DFT results

hexagonal Mg₃Y₃IrPt₂ intermetallic [P6̄2m, No. 189], (101̄0) surface plane, t_film = 6.3 Å | HSE06 | calculated band gap 0.00 eV
tetragonal SrCu₂AsSb [P4/nmm, No. 129], (1 0 0) surface plane, t_film = 8.8 Å | HSE06 | calculated band gap 0.00 eV
orthorhombic Mg₅Au₆Ga intermetallic [Immm, No. 71], (0 0 1) surface plane, t_film = 13.9 Å | PBEsol | calculated band gap 0.00 eV
cotunnite-type MnF₂ | HSE06 (remark: not the ground state) | calculated band gap 4.54 eV [observed: MnF2 (rutile, P42/mnm): band gap = 9.0 eV]
trigonal RbLiGeF₆ [P312, No. 149], (112̄0) surface plane, t_film = 10.4 Å | HSE06 | calculated band gap 5.69 eV
RaSrCdSb2 [Cmc21] | HSE06 | calculated band gap 0.98 eV
monoclinic bismuth niobium oxide BiNbO₄ [C2/c, No. 15] | HSE06 | calculated band gap 3.76 eV [observed: BiNbO4 (phase not stated): band gap = 2.6 eV]
orthorhombic Sc₃RuGa₂Al₂Zn [Amm2, No. 38] | r2SCAN+SOC | calculated band gap 0.00 eV
tetragonal hafnium antimonide HfSb₂ [P4/nmm, No. 129] | HSE06 | calculated band gap 0.00 eV
monoclinic vanadium tin platinum selenide VSnPtSe₆ [Cm, No. 8], freestanding sheet, 2 monolayers | LDA | calculated band gap 0.00 eV
tetragonal MgLa₂Cu₂ intermetallic [P4/mbm, No. 127], (1 0 1) surface plane, t_film = 5.2 Å | HSE06 | calculated band gap 0.00 eV
tetragonal HfTiCu intermetallic [I4mm, No. 107], (1 1 0) surface plane, t_film = 6.4 Å | HSE06 | calculated band gap 0.00 eV
cubic rubidium magnesium cadmium fluoride Rb₂MgCdF₆ [Fm3̄m, No. 225], (1 1 0) surface plane, t_film = 11.9 Å | HSE06 | calculated band gap 5.01 eV
Sr2SnPbH12 [R-3] | PBEsol | calculated band gap 0.00 eV
orthorhombic TiMoAg₃Al₃ intermetallic [Pmmm, No. 47] | HSE06 | calculated band gap 0.00 eV
tetragonal K₂MnCl₄Br₂ [I4/mmm, No. 139], (1 0 1) surface plane, t_film = 17.0 Å | HISS | calculated band gap 1.69 eV